Computed values

Calculations on Sr4N2Br in R-3m with r²SCAN+rVV10 yield a nearest-neighbour Sr–N distance of 2.60 Å and a nearest-neighbour Sr–Br distance of 3.23 Å.
Calculations on Sc3Au4Sn4 in Immm with DFT (r2SCAN) yield a mean Bader charge on scandium atoms of 1.57 e, a mean Bader charge on gold atoms of -1.01 e and a mean Bader charge on tin atoms of -0.17 e.
Calculations on Zn2MnWO6 in R3 with r²SCAN+U shifted to the HSE06 gap yield a direct optical absorption onset E_onset at 1 μm⁻¹ of 3.13 eV, a theoretical offset of the absorption onset above the band gap of 0.00 eV, a direct optical absorption onset E_onset at 10 μm⁻¹ of 3.31 eV, an α_direct at λ = 589 nm of 0.00 per μm and a η_max of an ideal 0.5 μm thick solar cell (direct transitions only) of 3.2 %.
With r²SCAN+rVV10, we obtain for Ba5Bi2Sb in Pbam a barium 5d density of states at the Fermi energy per eV per barium atom of 0.11, a bismuth 6s density of states at the Fermi energy per eV per bismuth atom of 0.001, a bismuth 6p density of states at the Fermi energy per eV per bismuth atom of 0.011, an antimony 5s density of states at the Fermi energy per eV per antimony atom of 0.015 and an antimony 5p density of states at the Fermi energy per eV per antimony atom of 0.037.